Calculated properties

InO(OH) (Pmn21); HSE06+D3; net spin moment 0.00 μ_B/atom
Co8TaSe18 (R-3m), (0001) surface, no spin; r2SCAN+rVV10; work function φ 5.57 eV
cubic In32P31I (P-43m); r2SCAN+rVV10; formation energy per atom -0.31 eV atom⁻¹
HgZn2Be2Te5 (I-4m2); r2SCAN+rVV10; theoretical density 6.05 g/cm3; energy above the lowest-energy combination of other phases 34 meV atom⁻¹; atomization energy per atom 2.82 eV atom⁻¹
tetragonal CsPt4Ga3 (P4/mmm); r2SCAN+rVV10; net spin moment 0.00 μ_B/atom
HfAl2Ge (I4/mmm); DFT-r2SCAN; DOS at EF 0.356 per eV per atom
delta′-Ti2N(101); DFT-r2SCAN; work function φ 2.84 eV
palladseite (Pd17Se15); DFT-r2SCAN; formation energy per atom -0.38 eV atom⁻¹
rhombohedral Ti3Cr2Tc2 (R-3m); DFT-r2SCAN; bulk modulus K 141 GPa
monoclinic Nb4PdPt8Au2 (Cm); DFT-r2SCAN; bulk modulus K 236 GPa
tetragonal Nd2Ru2Al2B (I4/mmm); DFT-r2SCAN; theoretical density 6.73 g/cm3; energy above the lowest-energy combination of other phases -3 meV atom⁻¹; DOS at EF 0.50 per eV per atom
cubic Ac3SnC (Pm-3m); r2SCAN+rVV10; bulk modulus K 57 GPa
CaGdGaHfO6 (Pc); DFT-r2SCAN (remark: the magnetic order is undecided); net spin moment 0.70 μ_B/atom
HfRu(CN)6 (Fm-3m); the study of doping limits (r2SCAN, against HSE06's band edges); n-type dopability limit below the conduction-band minimum (CBM) 0.10 eV
monoclinic Zr(TeO3)2 (P21/c); DFT-r2SCAN; bulk modulus K 37 GPa
orthorhombic Rb3Zr2I7 (Amm2); DFT-HSE06; theoretical bandgap 0.71 eV